Computed values

Calculations on Pr-substituted m-phase HfO2 (P21/c) with a Pr cation fraction of 6.25% and a compensating O-vacancy fraction of 1.56% (cell and ions relaxed to zero stress, single Hf30Pr2O63 SQS cell) with r2SCAN (remark: not checked against measurements) yield an energy relative to the polar orthorhombic Pca2_1 phase of -35.3 meV per formula unit.
Calculations on t-HfO2 (space group P42/nmc) with 3.12% of the anion sites occupied by S (no applied stress or strain, modeled with a Hf32O62S2 cell) with PBEsol (remark: the same calculation in r2SCAN+rVV10 missed its lab check; the tetragonal cell is distorted, and is tetragonal only on average) yield an energy relative to the polar orthorhombic Pca2_1 phase of 53.4 meV per formula unit.
With PBEsol, we obtain for Hf0.5Zr0.5O2 + 6.25 at.% Tm (cation basis), orthorhombic Pbca, antipolar, with 1.56% of O sites empty to balance the dopant charge (cell and ions relaxed to zero stress, single Hf15Zr15Tm2O63 SQS cell) (remark: not checked against measurements) an energy relative to the polar orthorhombic Pca2_1 phase of -10.6 meV per formula unit.
With HSE06 on r2SCAN+rVV10 geometries, we obtain for Hf0.5Zr0.5O2 in the tetragonal P42/nmc structure with Al replacing 6.25% of the cations and H replacing 3.12% of the anions (cell and ions relaxed to zero stress, single Hf15Zr15Al2O62H2 SQS cell) (remark: the same calculation in r2SCAN+rVV10 missed its lab check; the tetragonal cell is distorted, and is tetragonal only on average) an energy relative to the polar orthorhombic Pca2_1 phase of 11.8 meV per formula unit.
Calculations on monoclinic (P21/c) HfO2 where Al occupies 3.12% of the cation sites and H occupies 1.56% of the anion sites (cell and ions relaxed to zero stress, single Hf31AlO63H SQS cell) with r2SCAN+rVV10 (remark: not checked against measurements) yield an energy relative to the polar orthorhombic Pca2_1 phase of -38.0 meV per formula unit.
Calculations on tetragonal (P42/nmc) Hf0.5Zr0.5O2 with Se on 3.12% of the anion sites (stress-free, one quasi-random Hf16Zr16O62Se2 cell) with LDA (remark: the same calculation in r2SCAN+rVV10 missed its lab check; the tetragonal cell is distorted, and is tetragonal only on average) yield an energy relative to the polar orthorhombic Pca2_1 phase of 28.0 meV per formula unit.
Calculations on antipolar Pbca-ZrO2 with 6.25% of the host cations replaced by yttrium and 6.25% by vanadium (cell and ions relaxed to zero stress, single Zr28Y2V2O64 SQS cell) with PBEsol (remark: not checked against measurements) yield an energy relative to the polar orthorhombic Pca2_1 phase of 5.8 meV per formula unit.
Calculations on Tb-substituted m-phase Hf0.5Zr0.5O2 (P21/c) with a Tb cation fraction of 6.25% and a compensating O-vacancy fraction of 1.56% (cell and ions relaxed to zero stress, single Hf15Zr15Tb2O63 SQS cell) with r2SCAN (remark: not checked against measurements) yield an energy relative to the polar orthorhombic Pca2_1 phase of -44.5 meV per formula unit.
With HSE06 on r2SCAN+rVV10 geometries, we obtain for Tb-doped tetragonal (P42/nmc) HfO2 with Tb on 18.8% of cation sites and compensating vacancies on 4.69% of O sites (cell and ions relaxed to zero stress, single Hf26Tb6O61 SQS cell) (remark: the same calculation in r2SCAN+rVV10 missed its lab check; the polar phase is strongly distorted; the tetragonal cell is distorted, and is tetragonal only on average; nearer to cubic than to tetragonal) an energy relative to the polar orthorhombic Pca2_1 phase of -27.5 meV per formula unit.
With PBEsol, we obtain for tetragonal (P42/nmc) Hf0.25Zr0.75O2 with Ba on 3.12% of the cation sites and compensating vacancies on 1.56% of the O sites (stress-free, one quasi-random Zr24Hf7BaO63 cell) (remark: the same calculation in r2SCAN+rVV10 missed its lab check) an energy relative to the polar orthorhombic Pca2_1 phase of 26.2 meV per formula unit.
Calculations on Sc+V co-substituted ZrO2 with the tetragonal P42/nmc structure (cation-site fractions: 6.25% Sc, 6.25% V) (cell and ions relaxed to zero stress, single Zr28Sc2V2O64 SQS cell) with HSE06 on r2SCAN+rVV10 geometries (remark: the same calculation in r2SCAN+rVV10 missed its lab check) yield an energy relative to the polar orthorhombic Pca2_1 phase of -18.0 meV per formula unit.
With PBEsol, we obtain for m-HfO2 (space group P21/c) with substitutional Al at 6.25% and Gd at 6.25% of cation sites plus charge-compensating vacancies at 3.12% of O sites (cell and ions relaxed to zero stress, single Hf28Al2Gd2O62 SQS cell) (remark: not checked against measurements; the polar phase is strongly distorted) an energy relative to the polar orthorhombic Pca2_1 phase of -41.0 meV per formula unit.
Calculations on 3.12 cat.% Y + 3.12 cat.% Gd co-doped tetragonal ZrO2 (P42/nmc) with compensating O vacancies on 1.56% of O sites (cell and ions relaxed to zero stress, single Zr30YGdO63 SQS cell) with HSE06 on r2SCAN+rVV10 geometries (remark: the same calculation in r2SCAN+rVV10 missed its lab check) yield an energy relative to the polar orthorhombic Pca2_1 phase of 4.9 meV per formula unit.
With HSE06 on r2SCAN+rVV10 geometries, we obtain for Hf0.75Zr0.25O2 + 12.5 at.% Al (cation basis), orthorhombic Pbca, antipolar, with 3.12% of O sites empty to balance the dopant charge (cell and ions relaxed to zero stress, single Hf21Zr7Al4O62 SQS cell) (remark: not checked against measurements) an energy relative to the polar orthorhombic Pca2_1 phase of 8.2 meV per formula unit.